Calculated properties

According to PBE0-D3(BJ)//ωB97X-D3(BJ), the gas-phase dissociative ionization e⁻ + Cu(acac)(NCMe) → Cu(NCMe)⁺ + acac + 2 e⁻ (NCMe: acetonitrile, acac: acetylacetonato) (remark: not checked against measurements) has a reaction threshold energy from thermochemistry at 0 K of 9.66 eV. At the RPBE level, Al2NiSc (Cmcm) (remark: not checked against measurements) shows a G/A (ballistic) across (001) of 0.346 ×10¹⁵ S/m², a G/A (ballistic) across (100) of 0.542 ×10¹⁵ S/m², a G/A (ballistic) across (010) of 0.402 ×10¹⁵ S/m², a G/A (ballistic) across (110) of 0.544 ×10¹⁵ S/m², a G/A (ballistic) across (101) of 0.497 ×10¹⁵ S/m² and a G/A (ballistic) across (011) of 0.396 ×10¹⁵ S/m². At the RPBE//rev-vdW-DF2 level, hydrogen abstraction from H2O* by acac*, yielding OH* and Hacac*, on Ru(10-15) (Hacac: acetylacetone (enol), acac: acetylacetonate) shows an activation energy relative to the separately adsorbed reactants of 0.79 eV. At the detailed balance with unit sticking on r²SCAN+rVV10//rev-vdW-DF2 level, CH4(ads) on IrAl(110) with Al/Ir termination (remark: the same calculation in rev-vdW-DF2 missed its lab check on binding energies) shows a log₁₀ of the desorption rate coefficient in s⁻¹ at 200 °C of 11.4, a log₁₀ of the desorption rate coefficient in s⁻¹ at 300 °C of 11.5 and a log₁₀ of the desorption rate coefficient in s⁻¹ at 400 °C of 11.5. At the r²SCAN+rVV10 level, the reaction O-SiCl3* + H → O-SiCl2* + HCl (ligand's removal by a hydrogen atom; following O-H* + SiCl4 → O-SiCl3* + HCl; the grafted Si is bonded to one O of the surface) on α-cristobalite SiO2(101) terminated by 4.9 non-geminal single silanol groups per nm² (in-plane supercell area 1.63 nm²) shows a Bader partial charge of the reacting silicon atom at the transition state of 2.75 e, a Bader partial charge of the reacting chlorine atom at the transition state of -0.53 e and a Bader partial charge of the reacting hydrogen atom at the transition state of 0.13 e. According to r²SCAN on r²SCAN+rVV10 geometries, a C atom (bonded to 3 H and C; one of 2 alike) of intact adsorbed acetylacetone (enol) on pristine AlN (10-10) facet (adsorbed at an areal density of 1.08/nm²) (remark: at best metastable, as a reacted form is lower) has a Bader effective charge of carbon in the ground state of 0.05 e, an atoms-in-molecules (AIM) charge on C with the core vacancy present and its charge counted of -1.11 e, a screening electrons gained by the adsorbate with the core hole (Bader count, which overstates charge transfer) of 0.15 and a spread of the C 1s initial-state shifts across like atoms (highest minus lowest) of 0.12 eV. At the r²SCAN+rVV10 level, a free-standing (-111) slab of monoclinic (P21/c) Hf0.5Zr0.5O2 with 5 cation layers (alternating Hf and Zr planes, 4 HF adsorbed per 44 Å² cell on each surface) (remark: not checked against measurements; sensitive to the arrangement of H) shows an expansion (+) or contraction (−) of the 1–2 cation layer spacing relative to bulk (numbering starts at the face with the higher vacuum level) of 0.6 %, an expansion (+) or contraction (−) of the 2–3 cation layer spacing relative to bulk (numbering starts at the face with the higher vacuum level) of 0.3 %, an expansion (+) or contraction (−) of the 3–4 cation layer spacing relative to bulk (numbering starts at the face with the higher vacuum level) of 0.3 % and an expansion (+) or contraction (−) of the 4–5 cation layer spacing relative to bulk (numbering starts at the face with the higher vacuum level) of 0.7 %. According to r²SCAN on HSE06 geometries, the (Ga_Zn–V_Zn) defect complex in IGZO (P2/m) (Ga and Zn ordered in rows, charge 0, spin 1/2, about Cs symmetry, nucleus: O with 3 In at 2.22 Å, with the most spin) (remark: this charge is never the stable one) has a ¹⁷O quadrupole coupling constant of -10.6 MHz and a Voronoi spin population of the atom of 0.696 electrons. According to transition-state theory on optB88-vdW//r²SCAN+rVV10, tricarbonyl(cycloheptatriene)molybdenum adsorbed on a full inhibitor layer of butylphosphonic acid (bound by BuPO3H2 → PC4H10O3* + ½ H2; 5.9 per nm²), less one molecule per cell, on bare Mo(110) (1.54 nm² cell, gas at 10 Pa) (remark: not checked against measurements; the reference layer relaxed to a lower form; with estimated vibrations) has a log10 θeq of the intact molecule at 250 °C, neglecting reactions of -7.6. At the optB88-vdW//rev-vdW-DF2 level, the elementary step CH3O* + * → CH3* + O* on RuAl(100) with Al termination (remark: the same calculation in rev-vdW-DF2 missed its lab check) shows a reaction barrier measured from the adsorbed reactant of 1.68 eV. According to ωB97X-D3(BJ), the transition state of the gas-phase ligand exchange Co(CH2CHCH2)(CO)3 + SiH2Cl2 → CoCl(CO)3 + SiH2ClCH2CHCH2 (singlet path) has a length of the breaking Co–C bond of 2.23 Å, a Mayer bond index of the breaking Co···C bond of 0.82, a length of the breaking Si–Cl bond of 2.37 Å, a Mayer bond index of the breaking Si···Cl bond of 0.66, a forming Co–Cl bond length of 3.02 Å and a Mayer bond order of the forming Co-Cl bond of 0.21. At the HSE06 on r²SCAN geometries level, an O atom (bonded to 2 In and 1 Ga; to 2 In, 1 Ga and 1 Zn without the defect; 3.13 Å from the defect) at an O vacancy (charge +2; the missing O was bonded to 3 In; nearest metals In at 2.4 Å, In at 2.6 Å, In at 2.9 Å, In at 2.9 Å and Zn at 3.2 Å) in amorphous 10:1:1 indium-gallium-zinc oxide (remark: such values missed their lab check; a learned potential made the glass; the sign means little, as η is near 1) shows a C_Q (e²qQ/h) of ¹⁷O of 4.72 MHz.